crystal  system  theory  remark  result
the gas-phase reaction GaH3 → GaH2 + H  -  a collision-limit estimate on CCSD(T)//PBE0-D3(BJ)  not checked against measurements  log10 of an upper bound on the high-pressure rate constant in s⁻¹ at 200 °C -20.7; log10 of an upper bound on the high-pressure rate constant in s⁻¹ at 300 °C -14.1; log10 of an upper bound on the high-pressure rate constant in s⁻¹ at 400 °C -9.5
gas-phase reaction Ta(NEt)(OMe)3 → Ta(NEt)(OMe)2 + OMe  -  a collision-limit estimate on ωB97M(2)//PBE0-D3(BJ)  not checked against measurements  log10 of an upper bound on the high-pressure rate constant in s⁻¹ at 200 °C -32.5; log10 of an upper bound on the high-pressure rate constant in s⁻¹ at 300 °C -23.4; log10 of an upper bound on the high-pressure rate constant in s⁻¹ at 400 °C -17.0
gas-phase reaction MgCl(OMe) → MgCl + OMe  -  a collision-limit estimate on ωB97M(2)//PBE0-D3(BJ)  not checked against measurements  log10 of an upper bound on the high-pressure rate constant in s⁻¹ at 200 °C -23.8; log10 of an upper bound on the high-pressure rate constant in s⁻¹ at 300 °C -16.5; log10 of an upper bound on the high-pressure rate constant in s⁻¹ at 400 °C -11.4
gas-phase reaction La(NCO)3 → La(NCO)2 + NCO  -  a collision-limit estimate on ωB97M(2)//PBE0-D3(BJ)  not checked against measurements  log10 of an upper bound on the high-pressure rate constant in s⁻¹ at 200 °C -37.5; log10 of an upper bound on the high-pressure rate constant in s⁻¹ at 300 °C -27.7; log10 of an upper bound on the high-pressure rate constant in s⁻¹ at 400 °C -20.8
gas-phase reaction Ge(dmp)2 → Ge(dmp) + dmp  dmp: 3-dimethylaminopropyl  a collision-limit estimate on CCSD(T)//PBE0-D3(BJ)  not checked against measurements  log10 of an upper bound on the high-pressure rate constant in s⁻¹ at 200 °C -9.2; log10 of an upper bound on the high-pressure rate constant in s⁻¹ at 300 °C -3.8; log10 of an upper bound on the high-pressure rate constant in s⁻¹ at 400 °C 0.0
gas-phase reaction Al(acac)3 → Al(acac)2 + acac  acac: acetylacetonato  a collision-limit estimate on ωB97M(2)//PBE0-D3(BJ)  not checked against measurements; the program warned about an electronic state  log10 of an upper bound on the high-pressure rate constant in s⁻¹ at 200 °C -30.5; log10 of an upper bound on the high-pressure rate constant in s⁻¹ at 300 °C -21.4; log10 of an upper bound on the high-pressure rate constant in s⁻¹ at 400 °C -15.0
gas-phase reaction Ti(NMe2)3(OH) → Ti(NMe2)2(OH) + NMe2  -  a collision-limit estimate on ωB97M(2)//PBE0-D3(BJ)  not checked against measurements  log10 of an upper bound on the high-pressure rate constant in s⁻¹ at 200 °C -16.5; log10 of an upper bound on the high-pressure rate constant in s⁻¹ at 300 °C -10.2; log10 of an upper bound on the high-pressure rate constant in s⁻¹ at 400 °C -5.7
gas-phase reaction Co(acac)(C2H4)2 → Co(acac)(C2H4) + C2H4  acac: acetylacetonato  a collision-limit estimate on CCSD(T)//PBE0-D3(BJ)  not checked against measurements; a ground state's spin is unsure; at the collision or kT/h limit  log10 of an upper bound on the high-pressure rate constant in s⁻¹ at 400 °C 13.1
the gas-phase reaction [Ga(NEt2)]2 → 2 Ga(NEt2)  -  a collision-limit estimate on ωB97M-V//PBE0-D3(BJ)  not checked against measurements  log10 of an upper bound on the high-pressure rate constant in s⁻¹ at 200 °C 10.3; log10 of an upper bound on the high-pressure rate constant in s⁻¹ at 300 °C 11.8; log10 of an upper bound on the high-pressure rate constant in s⁻¹ at 400 °C 12.9
gas-phase reaction MoCl5(NH2) → MoCl5 + NH2  -  a collision-limit estimate on r²SCAN-D4//PBE0-D3(BJ)  not checked against measurements  log10 of an upper bound on the high-pressure rate constant in s⁻¹ at 200 °C 0.7; log10 of an upper bound on the high-pressure rate constant in s⁻¹ at 300 °C 3.7; log10 of an upper bound on the high-pressure rate constant in s⁻¹ at 400 °C 5.9
the gas-phase reaction [Sc(NCO)3]2 → 2 Sc(NCO)3  -  a collision-limit estimate on ωB97M(2)//PBE0-D3(BJ)  not checked against measurements  log10 of an upper bound on the high-pressure rate constant in s⁻¹ at 200 °C -6.5; log10 of an upper bound on the high-pressure rate constant in s⁻¹ at 300 °C -1.9; log10 of an upper bound on the high-pressure rate constant in s⁻¹ at 400 °C 1.3
gas-phase reaction Zr(NiPr2)(OMe)3 → Zr(OMe)3 + NiPr2  -  a collision-limit estimate on r²SCAN-D4//PBE0-D3(BJ)  not checked against measurements  log10 of an upper bound on the high-pressure rate constant in s⁻¹ at 200 °C -16.2; log10 of an upper bound on the high-pressure rate constant in s⁻¹ at 300 °C -9.8; log10 of an upper bound on the high-pressure rate constant in s⁻¹ at 400 °C -5.3
the gas-phase reaction RuCpMe(CO)2 → RuCpMe(CO) + CO  -  a collision-limit estimate on r²SCAN-D4//PBE0-D3(BJ)  not checked against measurements  log10 of an upper bound on the high-pressure rate constant in s⁻¹ at 200 °C -7.1; log10 of an upper bound on the high-pressure rate constant in s⁻¹ at 300 °C -2.6; log10 of an upper bound on the high-pressure rate constant in s⁻¹ at 400 °C 0.5
gas-phase reaction InMe2(NEt2) → InMe(NEt2) + Me  -  a collision-limit estimate on ωB97M-V//PBE0-D3(BJ)  not checked against measurements  log10 of an upper bound on the high-pressure rate constant in s⁻¹ at 200 °C -11.5; log10 of an upper bound on the high-pressure rate constant in s⁻¹ at 300 °C -6.3; log10 of an upper bound on the high-pressure rate constant in s⁻¹ at 400 °C -2.6
the gas-phase reaction W(CO)5(NMe3) → W(CO)5 + NMe3  -  a collision-limit estimate on CCSD(T)//PBE0-D3(BJ)  not checked against measurements  log10 of an upper bound on the high-pressure rate constant in s⁻¹ at 200 °C 2.2; log10 of an upper bound on the high-pressure rate constant in s⁻¹ at 300 °C 5.2; log10 of an upper bound on the high-pressure rate constant in s⁻¹ at 400 °C 7.3
gas-phase reaction Mn(tfac)2 → Mn(tfac) + tfac  tfac: trifluoroacetylacetonato  a collision-limit estimate on r²SCAN-D4//PBE0-D3(BJ)  not checked against measurements  log10 of an upper bound on the high-pressure rate constant in s⁻¹ at 200 °C -28.2; log10 of an upper bound on the high-pressure rate constant in s⁻¹ at 300 °C -19.7; log10 of an upper bound on the high-pressure rate constant in s⁻¹ at 400 °C -13.7